Cl2 adsorbed on GaN(0001), with NH2 on three in four of the top Ga atoms and NH3 on the rest, coverage 0.95 per nm², intact | r2SCAN+rVV10 (remark: the slab has an unscreened polarization field) | q<sub>ads</sub> (Bader, net) -0.36 e | adsorbate-induced shift of the vacuum level 1.39 eV
SiH<sub>2</sub>CH<sub>3</sub> on (131)-oriented C54 TiSi<sub>2</sub> with a mixed Si/Ti terminating layer (crystal axes chosen so that a < b < c) | rev-vdW-DF2 | total net Bader charge summed over the adsorbate atoms -0.34 e | change in work function due to adsorption of one adsorbate per 1.11 nm² 0.03 eV | highest harmonic vibrational frequency of the adsorbate 3025 1/cm
NF<sub>3</sub> on clean Cu<sub>2</sub>O(111), molecular adsorbate, areal density 0.81 nm⁻² | r2SCAN+rVV10 (remark: at best metastable, as a reacted form is lower in r2SCAN+rVV10) | q<sub>ads</sub> (Bader, net) -0.06 e | adsorbate-induced shift of the vacuum level -0.24 eV
N<sub>2</sub>O adsorbed on the Ru(0001) surface precovered with 5.9 × 10^14 CH<sub>3</sub>/cm², supercell area of 1.02 nm² | rev-vdW-DF2 | total net Bader charge summed over the adsorbate atoms -0.92 e | ΔΦ (after minus before adsorption) 0.85 eV | highest harmonic vibrational frequency of the adsorbate 1497 1/cm
RhF<sub>6</sub> adsorbed on Rh(111) already carrying 9.9 Si adatoms per square nanometre, supercell area of 1.01 nm² | rev-vdW-DF2 (remark: an adsorbed state may be short-lived; it may split as it lands) | total net Bader charge summed over the adsorbate atoms -2.55 e | ΔΦ (after minus before adsorption) 1.49 eV | highest harmonic vibrational frequency of the adsorbate 628 1/cm
SiBr2I adsorbed on Mo/Si-terminated tetragonal MoSi2(110) | rev-vdW-DF2 | total net Bader charge summed over the adsorbate atoms -0.55 e | change in work function due to adsorption of one adsorbate per 1.25 nm² 0.43 eV | highest harmonic vibrational frequency of the adsorbate 419 1/cm
SiH<sub>3</sub> on Si-terminated TaSi<sub>2</sub>(10-12) with a preadsorbed CH<sub>3</sub>O density of 7.9 × 10¹⁴ cm⁻², supercell area of 1.53 nm² | rev-vdW-DF2 (remark: the surface itself rearranges; the layer rearranges into a lower form than its reference; the layer has a lower arrangement that the search missed; the search may have missed a lower arrangement of the layer; may include a further rebuilding of the surface) | total net Bader charge summed over the adsorbate atoms -0.22 e | ΔΦ (after minus before adsorption) 0.23 eV | highest harmonic vibrational frequency of the adsorbate 2130 1/cm
NiCl on Si-terminated NiSi<sub>2</sub>(111) with a preadsorbed N(CH<sub>3</sub>)<sub>2</sub> density of 3.5 × 10¹⁴ cm⁻², supercell area of 1.15 nm² | rev-vdW-DF2 | total net Bader charge summed over the adsorbate atoms -0.64 e | ΔΦ (after minus before adsorption) 0.65 eV | highest harmonic vibrational frequency of the adsorbate 309 1/cm
Ir(MeCp)(chd) adsorbed on Ir(211) precovered with 1.6 (MeCp) per nm², 1.82 nm² cell, chd: 1,3-cyclohexadiene | rev-vdW-DF2 (remark: an adsorbate's ring lies on the surface, and has nearly left its metal) | total net Bader charge summed over the adsorbate atoms -0.44 e | ΔΦ (after minus before adsorption) -0.27 eV | highest harmonic vibrational frequency of the adsorbate 3109 1/cm
Co(acac)3 adsorbed on Co/Si-terminated CoSi(100) precovered with 2.6 CH3 per nm², 1.56 nm² cell, acac: acetylacetonate | rev-vdW-DF2 | total net Bader charge summed over the adsorbate atoms -0.89 e | ΔΦ (after minus before adsorption) -0.99 eV | highest harmonic vibrational frequency of the adsorbate 3119 1/cm
O<sub>2</sub> adsorbate on a fluorinated wz-ZnO(0001) slab with 5.6 bridging F per nm², molecular adsorbate, areal density 0.92 nm⁻² | r2SCAN+rVV10 (remark: the slab has an unscreened polarization field) | q<sub>ads</sub> (Bader, net) -0.02 e | adsorbate-induced shift of the vacuum level -0.14 eV | adsorbate magnetic moment, Hirshfeld spin analysis, magnitude 1.94 μB
AlH3(N(CH3)3) adsorbed on Al-terminated θ-CuAl2(001) precovered with 2.2 hfac per nm², 1.83 nm² cell, hfac: hexafluoroacetylacetonate | rev-vdW-DF2 (remark: the surface itself rearranges; the layer rearranges into a lower form than its reference; the layer has a lower arrangement that the search missed; the search may have missed a lower arrangement of the layer) | total net Bader charge summed over the adsorbate atoms -0.06 e | ΔΦ (after minus before adsorption) -0.76 eV | highest harmonic vibrational frequency of the adsorbate 3104 1/cm
atomic Rh adsorbed on Al/Rh-terminated RhAl(110) precovered with 4.0 Al(CH3) per nm², supercell area of 1.01 nm² | rev-vdW-DF2 | total net Bader charge summed over the adsorbate atoms -2.15 e | ΔΦ (after minus before adsorption) 0.36 eV | highest harmonic vibrational frequency of the adsorbate 171 1/cm
Mo((CH3)3CN)2(N(CH3)2)2 adsorbed on Mo(110) precovered with 24.0 B per nm², 1.75 nm² cell | rev-vdW-DF2 (remark: the search may have missed a lower arrangement of the layer) | total net Bader charge summed over the adsorbate atoms -0.86 e | ΔΦ (after minus before adsorption) -1.40 eV
SiH<sub>3</sub>SiH<sub>2</sub> adsorbed on Si-terminated CoSi<sub>2</sub>(111) precovered with 3.4 acac per nm², 1.49 nm² cell, acac: acetylacetonate | rev-vdW-DF2 (remark: the surface itself rearranges; the layer has a lower arrangement that the search missed) | total net Bader charge summed over the adsorbate atoms -0.26 e | ΔΦ (after minus before adsorption) -0.10 eV | highest harmonic vibrational frequency of the adsorbate 2205 1/cm
Al(C<sub>2</sub>H<sub>5</sub>)I* on Al/Cu-terminated η2-CuAl(001), Miller indices in the b < c < a setting | rev-vdW-DF2 | total net Bader charge summed over the adsorbate atoms -0.02 e | change in work function due to adsorption of one adsorbate per 1.23 nm² 0.14 eV | highest harmonic vibrational frequency of the adsorbate 2974 1/cm